First-principles data

A surface Ir atom (bonded to O and 9 Ir, and to Ga of the adsorbate; 1.2 Å below the adsorbate-free surface's top heavy atom; one of 3 alike) beside reacted GaMe3 (split into CH3Ga (on Ir) and 2 × CH3 (on Ir)) on Ir(111), with a quarter layer of O in fcc hollows (2×2) (coverage 0.98 per nm²) was studied in PBEsol ΔSCF on r²SCAN+rVV10 geometries (remark: its lab check passed, but had no case like this; other products may be lower), where its Ir 4f7/2 BE (vs. E_F, one-point calibration to experiment) equals 60.67 eV and its ΔE_B(Ir 4f7/2) relative to the substrate line equals -0.13 eV.